Calculated properties

PET-OMat-S (machine-learned potential) predicts that tetragonal ordered RuCo4In2.5Ga0.5 [I4/mmm] has an arithmetic mean of the Voigt and Reuss shear moduli of 49.89 GPa, an aggregate Young's modulus Y (VRH) of 133.6 GPa, a maximum zone-centre vibrational frequency of the computational cell of 237.3 cm-1, a ΔH_mix relative to RuCo4Ga3 (P4/mmm) and RuCo4In3 (P4/mmm) of 19.90 meV atom⁻¹, a VRH Poisson's ratio of 0.339 and a longitudinal wave velocity of the polycrystalline aggregate of 4.635 km s⁻¹.
PET-MAD-S 1.6+D3(BJ) (machine-learned potential) gives tetragonal ordered Cd0.5Zn0.5GeAs2 [I-4] an arithmetic mean of the Voigt and Reuss shear moduli of 32.47 GPa, an aggregate Young's modulus Y (VRH) of 83.55 GPa, a single-crystal elastic constant C11 of 94.69 GPa, a single-crystal elastic constant C12 of 51.46 GPa, a single-crystal elastic constant C13 of 51.23 GPa and a single-crystal elastic constant C33 of 90.26 GPa.
MACE-MPA-0 (machine-learned potential) predicts that tetragonal Zr2TiNbN4 [P4mm] has an arithmetic mean of the Voigt and Reuss shear moduli of 108.1 GPa, an aggregate Young's modulus Y (VRH) of 285.3 GPa, a single-crystal elastic constant C11 of 424.9 GPa, a single-crystal elastic constant C12 of 243.9 GPa, a single-crystal elastic constant C13 of 149.8 GPa and a single-crystal elastic constant C33 of 445.5 GPa.
MACE-MPA-0 (machine-learned potential) gives Ta2Ti3Pt3 [Cmmm] an arithmetic mean of the Voigt and Reuss shear moduli of 35.61 GPa, an aggregate Young's modulus Y (VRH) of 100.4 GPa, a maximum zone-centre vibrational frequency of the computational cell of 195.1 cm-1, a ΔH_mix relative to Ta5Pt3 (Cmmm) and Ti5Pt3 (Cmmm) of 20.07 meV atom⁻¹, a VRH Poisson's ratio of 0.410 and a longitudinal wave velocity of the polycrystalline aggregate of 4.081 km s⁻¹.
SevenNet-l3i5 (machine-learned potential) gives monoclinic Cu2HfS3 [P21/m] an arithmetic mean of the Voigt and Reuss shear moduli of 21.67 GPa, an aggregate Young's modulus Y (VRH) of 56.68 GPa, a VRH Poisson's ratio of 0.308, a longitudinal wave velocity of the polycrystalline aggregate of 3.657 km s⁻¹, a transverse wave speed c_T in a polycrystalline solid of 1.926 km s⁻¹ and a Debye characteristic temperature from elastic data of 240.1 K.
EAM (force field) predicts that trigonal TaTiMoAl8Ni [P3m1] (remark: doubtful: it relaxed to a cell whose proportions differ from the given one's by over 8%) has an arithmetic mean of the Voigt and Reuss shear moduli of 29.70 GPa, an aggregate Young's modulus Y (VRH) of 80.96 GPa, a single-crystal elastic constant C11 of 134.1 GPa, a single-crystal elastic constant C12 of 74.90 GPa, a single-crystal elastic constant C13 of 80.18 GPa and a single-crystal elastic constant C33 of 149.3 GPa.
PET-OMat-S (machine-learned potential) gives IrCu [Fddd] an arithmetic mean of the Voigt and Reuss shear moduli of 84.50 GPa, an aggregate Young's modulus Y (VRH) of 226.2 GPa, a single-crystal elastic constant C11 of 297.7 GPa, a single-crystal elastic constant C12 of 181.2 GPa, a single-crystal elastic constant C13 of 202.0 GPa and a single-crystal elastic constant C33 of 344.3 GPa.
SevenNet-l3i5 (machine-learned potential) gives Zr2Ti4NbN7 [Immm] an arithmetic mean of the Voigt and Reuss shear moduli of 131.2 GPa, an aggregate Young's modulus Y (VRH) of 340.4 GPa and a VRH Poisson's ratio of 0.297.
PBEsol predicts that cubic Ba3GeO [Pm-3m] has an arithmetic mean of the Voigt and Reuss shear moduli of 27.54 GPa, an aggregate Young's modulus Y (VRH) of 67.79 GPa, a single-crystal elastic constant C11 of 85.25 GPa, a single-crystal elastic constant C12 of 20.29 GPa, a single-crystal elastic constant C44 of 24.66 GPa and a VRH Poisson's ratio of 0.231.
MACE-MPA-0 (machine-learned potential) predicts that tetragonal VPd2NiGe2 [P-4m2] (remark: doubtful: the cell is unstable against strain in DFT) has an arithmetic mean of the Voigt and Reuss shear moduli of 26.04 GPa, an aggregate Young's modulus Y (VRH) of 73.38 GPa, a single-crystal elastic constant C11 of 161.2 GPa, a single-crystal elastic constant C12 of 126.5 GPa, a single-crystal elastic constant C13 of 104.3 GPa and a single-crystal elastic constant C33 of 217.7 GPa.
PET-OMat-S (machine-learned potential) predicts that tetragonal CaHf2Ir2 [I4/mmm] has an arithmetic mean of the Voigt and Reuss shear moduli of 34.14 GPa, an aggregate Young's modulus Y (VRH) of 93.21 GPa, a single-crystal elastic constant C11 of 152.1 GPa, a single-crystal elastic constant C12 of 103.7 GPa, a single-crystal elastic constant C13 of 87.04 GPa and a single-crystal elastic constant C33 of 175.3 GPa.
PET-OMat-S (machine-learned potential) gives monoclinic Y8CoAgAu [Cm] an arithmetic mean of the Voigt and Reuss shear moduli of 19.08 GPa, an aggregate Young's modulus Y (VRH) of 50.94 GPa, a maximum zone-centre vibrational frequency of the computational cell of 168.9 cm-1, a ΔH_mix relative to Y8CoAg2 (C2/m) and Y8CoAu2 (C2/m) of 0.600 meV atom⁻¹, a VRH Poisson's ratio of 0.335 and a longitudinal wave velocity of the polycrystalline aggregate of 3.552 km s⁻¹.
PET-OMat-S (machine-learned potential) gives monoclinic Ga3Al2N3SbAs [Cm] an arithmetic mean of the Voigt and Reuss shear moduli of 49.50 GPa, an aggregate Young's modulus Y (VRH) of 127.2 GPa, a maximum zone-centre vibrational frequency of the computational cell of 593.7 cm-1, a VRH Poisson's ratio of 0.284, a longitudinal wave velocity of the polycrystalline aggregate of 5.626 km s⁻¹ and a transverse wave speed c_T in a polycrystalline solid of 3.087 km s⁻¹.
MACE-MPA-0 (machine-learned potential) gives tetragonal NiAu2 [I4/mmm] an arithmetic mean of the Voigt and Reuss shear moduli of 34.41 GPa, an aggregate Young's modulus Y (VRH) of 95.52 GPa, a single-crystal elastic constant C11 of 189.7 GPa, a single-crystal elastic constant C12 of 116.6 GPa, a single-crystal elastic constant C13 of 131.2 GPa and a single-crystal elastic constant C33 of 150.2 GPa.
Stillinger-Weber (force field) predicts that orthorhombic ordered CdS0.25Se0.25Te0.5 [Amm2] has an arithmetic mean of the Voigt and Reuss shear moduli of 25.35 GPa, an aggregate Young's modulus Y (VRH) of 64.72 GPa, a VRH Poisson's ratio of 0.276, a longitudinal wave velocity of the polycrystalline aggregate of 3.808 km s⁻¹, a transverse wave speed c_T in a polycrystalline solid of 2.117 km s⁻¹ and a Debye characteristic temperature from elastic data of 226.1 K.
PET-OMat-S+D3(BJ) (machine-learned potential) gives MgCu2SiSSe3 [Cm] an arithmetic mean of the Voigt and Reuss shear moduli of 24.62 GPa, an aggregate Young's modulus Y (VRH) of 66.26 GPa, a VRH Poisson's ratio of 0.346, a longitudinal wave velocity of the polycrystalline aggregate of 4.810 km s⁻¹, a transverse wave speed c_T in a polycrystalline solid of 2.336 km s⁻¹ and a Debye characteristic temperature from elastic data of 284.9 K.